| crystal | space group | theory | calculated band gap [eV] |
|---|---|---|---|
| SrVO3F | Pnma | DFT (r2SCAN) | 3.19 |
| LiSc(CN2)2 | P2/m | hybrid DFT (HSE06) | 3.12 |